DFT results

Crystal & System & Theory & Remark & Ionic polarization calculated from formal charges [μC/cm2] \\
\hline
perovskite SrZrO3 with 1 Cd for Sr in 8 formula units & stress-free, space group Pm, pseudocubic axes a ≤ b ≤ c & r2SCAN+rVV10 & not checked against measurements; the cell is polar, so this may be a frozen ferroelectric's response; includes local shifts around the defects & 2.3 \\
anatase-type TiO$_{2}$ with Ti-site co-doping by 1 Bi and 1 Ta per 16 formula units & lowest arrangement found, stress-free, space group P1, the ideal anatase cell's axes a ≤ b & DFT-PBEsol & not checked against measurements; the cell is polar, so this may be a frozen ferroelectric's response; includes local shifts around the defects & 4.4 \\
Ruddlesden-Popper phase Ba$_{5}$Ti$_{4}$O$_{13}$ & stress-free, space group Fmm2, the ideal Ruddlesden-Popper cell's axes a ≤ b & r2SCAN+rVV10 & not checked against measurements; the cell is polar, so this may be a frozen ferroelectric's response & 17.4 \\
BaZrO$_{3}$ (perovskite, 8 f.u.) with In-for-Zr substitution (×2) and O vacancy (×1) & lowest arrangement found, stress-free, space group Pmm2, pseudocubic axes a ≤ b ≤ c & DFT (LDA) & not checked against measurements; the cell is polar, so this may be a frozen ferroelectric's response; includes local shifts around the defects & 2.4 \\